Calculated properties

r2SCAN gives Ca$_2$CuAl$_3$ (space group P6$_3$/mmc) a density of states within about 0.4 eV of the Fermi energy of 0.382 states/eV per atom.
vdW-DF2 predicts that neutral antisite Al on the Ga sublattice (Al$_{Ga}$) (site 4 of 4) in Ga$_2$Al$_2$N$_3$As (space group Cm) (supercell of 32 atoms) has a density of states within about 0.4 eV of the Fermi energy of 0.050 states/eV per atom.